Calculated properties

DFT-r2SCAN run on GaN(0001) covered by YRh₂ finished: energy per unit interface area = 0.81 J m-2
r²SCAN with HSE06 band edges run on NiAs on GaAs(110) (remark: this method failed a lab check: a barrier's change between two contacts on one III–V crystal; this method failed a lab check: a barrier's change between two nitrides or other such compounds on Si or Ge) finished: ΦBn = 0.61 eV, ΦBp = 0.61 eV; vs experimental value: NiAs on GaAs: Schottky barrier for electrons 0.73 eV (film, (001) face, 1e+17 carriers per cm³, 298 K, effective barrier height, ideality factor 1.1, n-type Si-doped, MBE-grown NiAs, I-V)
r²SCAN+rVV10 run on ScB₂(10-11) [P6/mmm] deposited on NiB(010) [Cmcm] finished: work of separation W_sep = 3.43 J m-2, minimum interfacial distance = 1.79 Å, work function difference (ScB₂ minus NiB) = -1.37 eV
r²SCAN+rVV10 with HSE06 band edges run on LuNiSb(110) [F-43m] with a La₃TaO₇(001) [Cmcm] overlayer finished: valence band discontinuity ΔEv (positive if higher in La₃TaO₇) = -3.56 eV, conduction band discontinuity ΔEc (positive if higher in La₃TaO₇) = 1.02 eV
DFT-HSE06 run on substitutional C on Ge or Si sites at the Ge/Si(111) interface, 1.95×10¹⁴ per cm² finished: segregation energy from bulk Si = -0.07 eV, segregation energy from bulk Ge = -0.23 eV, partition energy ΔE_part (in Ge relative to in Si) = 0.16 eV
r²SCAN+rVV10 run on Al₂O₃(100) [C2/m] deposited on BAs(110) [F-43m] finished: work of separation W_sep = 0.30 J m-2, minimum interfacial distance = 3.13 Å, dipole-induced potential shift at the interface = 0.04 eV
r²SCAN+rVV10 run on PtO₂(010) [Pnnm] deposited on CaF₂(110) [Fm-3m] finished: work of separation W_sep = 0.35 J m-2, minimum interfacial distance = 2.51 Å, dipole-induced potential shift at the interface = 0.16 eV
dielectric-dependent PBE0 run on film of Ti₀.₈Y₀.₂O₁.₉ on GaN (remark: a learned potential made the glass) finished: calculated Eg of the dielectric = 4.926 eV